{"compound": "MnFe3", "space_group": "I4/mmm", "method": "r²SCAN", "partial DOS of Mn 3d states at EF per eV and Mn atom": 0.23, "partial DOS of Fe 3d states at EF per eV and Fe atom": 0.37}
{"compound": "BaPt5Ge3", "space_group": "Cmcm", "method": "r²SCAN", "partial DOS of Ba 5d states at EF per eV and Ba atom": 0.29, "partial DOS of Pt 5d states at EF per eV and Pt atom": 0.31, "partial DOS of Ge 4s states at EF per eV and Ge atom": 0.060, "partial DOS of Ge 4p states at EF per eV and Ge atom": 0.34}
{"compound": "Ti2NbV2B6", "space_group": "Cmmm", "method": "r²SCAN", "partial DOS of Ti 3d states at EF per eV and Ti atom": 0.44, "partial DOS of Nb 4d states at EF per eV and Nb atom": 0.26, "partial DOS of V 3d states at EF per eV and V atom": 0.56, "partial DOS of B 2p states at EF per eV and B atom": 0.041}
{"compound": "ordered Zr0.2Ti0.8Co", "space_group": "P4/mmm", "method": "r²SCAN", "partial DOS of Zr 4d states at EF per eV and Zr atom": 0.84, "partial DOS of Ti 3d states at EF per eV and Ti atom": 0.68, "partial DOS of Co 3d states at EF per eV and Co atom": 0.19}
{"compound": "eta-W6Co6C", "method": "r²SCAN", "partial DOS of W 5d states at EF per eV and W atom": 0.60, "partial DOS of Co 3d states at EF per eV and Co atom": 0.86, "partial DOS of C 2p states at EF per eV and C atom": 0.065}
{"compound": "La2PtAu3Ge4", "space_group": "P-4m2", "method": "r²SCAN", "partial DOS of La 5d states at EF per eV and La atom": 0.63, "partial DOS of La 4f states at EF per eV and La atom": 0.11, "partial DOS of Pt 5d states at EF per eV and Pt atom": 0.36, "partial DOS of Au 5d states at EF per eV and Au atom": 0.12, "partial DOS of Ge 4s states at EF per eV and Ge atom": 0.064, "partial DOS of Ge 4p states at EF per eV and Ge atom": 0.38}
{"compound": "AgScTe2O8", "space_group": "Cmmm", "method": "r²SCAN", "partial DOS of Ag 4d states at EF per eV and Ag atom": 0.26, "partial DOS of Sc 3d states at EF per eV and Sc atom": 0.003, "partial DOS of Te 5s states at EF per eV and Te atom": 0.004, "partial DOS of Te 5p states at EF per eV and Te atom": 0.002, "partial DOS of O 2p states at EF per eV and O atom": 0.020}
{"compound": "Cs4Sc6CCl13", "space_group": "I41/amd", "method": "r²SCAN+rVV10", "partial DOS of Sc 3d states at EF per eV and Sc atom": 1.01, "partial DOS of C 2p states at EF per eV and C atom": 0.003, "partial DOS of Cl 3p states at EF per eV and Cl atom": 0.016}
{"compound": "Y10Ga3Si3", "space_group": "P-62m", "method": "r²SCAN", "partial DOS of Y 4d states at EF per eV and Y atom": 0.54, "partial DOS of Ga 4s states at EF per eV and Ga atom": 0.005, "partial DOS of Ga 4p states at EF per eV and Ga atom": 0.28, "partial DOS of Si 3p states at EF per eV and Si atom": 0.12}
{"compound": "Cr3Pd12Ga", "space_group": "P4/mmm", "method": "r²SCAN", "partial DOS of Cr 3d states at EF per eV and Cr atom": 1.64, "partial DOS of Pd 4d states at EF per eV and Pd atom": 1.04, "partial DOS of Ga 4s states at EF per eV and Ga atom": 0.098, "partial DOS of Ga 4p states at EF per eV and Ga atom": 0.18}
{"compound": "Ag4Zn8Ge", "space_group": "Pmm2", "method": "r²SCAN", "partial DOS of Ag 4d states at EF per eV and Ag atom": 0.037, "partial DOS of Zn 3d states at EF per eV and Zn atom": 0.007, "partial DOS of Ge 4s states at EF per eV and Ge atom": 0.029, "partial DOS of Ge 4p states at EF per eV and Ge atom": 0.66}
{"compound": "CeCoGa5", "space_group": "P4/mmm", "method": "r²SCAN", "partial DOS of Ce 5d states at EF per eV and Ce atom": 0.31, "partial DOS of Ce 4f states at EF per eV and Ce atom": 1.36, "partial DOS of Co 3d states at EF per eV and Co atom": 0.61, "partial DOS of Ga 4s states at EF per eV and Ga atom": 0.042, "partial DOS of Ga 4p states at EF per eV and Ga atom": 0.20}